Compound, Functional, Remark, Bond-breaking enthalpy at 298 K [kJ mol⁻¹]
gas-phase reaction Ge(OEt)2 → Ge(OEt) + OEt, CCSD(T)//PBE0-D3(BJ), not checked against measurements, 391.9
the gas-phase reaction GaMe2(OEt) → GaMe(OEt) + Me, r2SCAN-D4//PBE0-D3(BJ), not checked against measurements, 287.5